DFT results

Calculations on cubic SiC (3C, F-43m) with 6.25% of the carbon atoms replaced by aluminum (3.0×10²¹ cm⁻³) (periodic charge-neutral doping, pristine r2SCAN lattice constants, SOC not included) with r²SCAN (remark: not checked against measurements; its carriers are neither clearly free nor bound) yield a change in energy on doping of the lowest minority-spin level arising from the splitting of the conduction band edge of -0.239 eV, a minority-spin CB edge spectral weight in the lowest split component of 27 %, a ΔE on doping, 2nd-lowest split CBM level (minority spin) of 0.180 eV and a spectral weight of the second-lowest CBM-derived level (minority spin) of 66 %.
With B2GP-PLYP-D3(BJ)//ωB97X-D3(BJ), we obtain for the gas-phase dissociative electron attachment e⁻ + HfI(NMe2) → Hf(NMe2) + I⁻ (remark: not checked against measurements) a thermochemical threshold at 0 K of 0.93 eV.